DD-RSH-CAM predicts that a neutral Mn-on-Se antisite ($\mathrm{Mn_{Se}}$) in kieserite-type H$_{2}$MnSeO$_{5}$ (36 atoms per supercell) (remark: not the ground state; doubtful) has a calculated widest gap in the density of states around E$_{F}$ of 2.488 eV.

MACE-MPA-0 (machine-learned potential) predicts that vanadium selenide (V$_{5}$Se$_{4}$) (I4/m) has a volume of 16 A^3/atom.

PBEsol+DMFT gives a neutral vacant Cr site ($\mathrm{Va_{Cr}}$) in strontium chromium oxide (Sr$_{3}$Cr$_{2}$O$_{8}$) (R$\bar{3}$m) (26 atoms per supercell) a max. long-lived d moment (PM state) of 1.655 μB and a maximum short-time (τ = 0) d-shell moment of 2.158 μB.

DFT (r2SCAN) gives a substitutional Co impurity at the Sn site ($\mathrm{Co_{Sn}}$) in Ruddlesden-Popper Ba$_{2}$SnO$_{4}$ (1 of 5 replaced) a cell parameter a of 4.131 angstrom, a unit-cell edge length c of 13.28 angstrom, an average bond length at the dopant site (6 nearest neighbors) of 1.996 angstrom and a lattice volume change on a per-atom basis of -1.605 %.

DFT (PBEsol) gives a substitutional Ge impurity at the Sb site ($\mathrm{Ge_{Sb}}$) in gold silver indium antimonide (Au$_{7}$AgIn$_{2}$Sb$_{2}$) (C2/m) (1 of 4 replaced) a ΔE$_{sub}$ of 0.3 eV.

r²SCAN+rVV10 predicts that a substitutional Hf impurity at the Zr site ($\mathrm{Hf_{Zr}}$) (next to 6 Au and 4 Pt) in intermetallic Zr$_{2}$PtAu$_{3}$ (P4mm) (1 of 8 replaced) has an electronic DOS in a window of about ±0.4 eV centered on the Fermi energy of 0.363 states/eV per atom.

HISS+SOC predicts that a (110)-cut slab of intermetallic ScAuZnAl (thickness ≈ 9 Å, Cd substituted for the outermost Zn) has a calculated band gap of 0.0 eV.

DFT (LDA) gives the (010) surface of Si (P21/m) (3.8 Å film, hydrogen-capped) a calculated minimum direct band gap of 2.849 eV. Experiment gives bulk Si (phase not stated) a smallest direct gap of 3.4 eV (4 K).

DFT (PBEsol) gives ScHfZr6 (Amm2) an electronic DOS in a window of about ±0.4 eV centered on the Fermi energy of 0.995 states/eV per atom.

r²SCAN+SOC predicts that calcium tin sulfide (CaSn$_{2}$S$_{3}$) (I4/mmm) has a direction-averaged hole mass m$_{h}$ (harmonic mean) of 0.078 m₀.

DD-RSH-CAM predicts that a substitutional Ca impurity at the Mg site ($\mathrm{Ca_{Mg}}$) in double perovskite MgLa$_{2}$PtO$_{6}$ (1 of 4 replaced) has a calculated widest gap in the density of states around E$_{F}$ of 5.027 eV and a calculated energy gap between occupied and unoccupied states of 5.027 eV.

hybrid DFT (HSE06) gives intermetallic CuPtNi$_{2}$Al$_{4}$ (C2/m) a volume of 13 A^3/atom.

DFT (r2SCAN) gives the (110) surface plane of intermetallic Ti$_{3}$MoGa$_{2}$ (P4/mmm) (slab thickness = 9.0 Å) an electronic DOS in a window of about ±0.2 eV centered on the Fermi energy of 0.890 states/eV per atom.

EV93 predicts that a nanosheet of ZrTeS$_{4}$ (P2/m) (1 ML) (remark: doubtful) has an average electron effective mass of 0.52 m₀.

DFT (r2SCAN) gives a neutral vacant Ge site ($\mathrm{Va_{Ge}}$) (site 2 of 7) in Ge$_{7}$Si$_{4}$C (Cm) (36 atoms per supercell) a mean outward relaxation of the nearest neighbours around the defect of 0.147 angstrom and a largest atomic shift in the host crystal of 0.590 angstrom.

WC gives the (001) surface of SrPtH4 (Immm) (10.5 Å film) an ionization energy of 6.0 eV.